Computed values

SiO2 in C2/c was studied in r2SCAN, where its DOS effective mass m$_{d}$* of the conduction band equals 0.62 m0, its N$_{c}$ at 300 K equals 1.2e+19 cm⁻³, its energy offset of the second conduction band from the first equals 2.89 eV, its hole effective mass equals 6.5 m0, its hole density-of-states effective mass equals 14 m0 and its valence-band effective DOS at 300 K equals 1.3e+21 cm⁻³.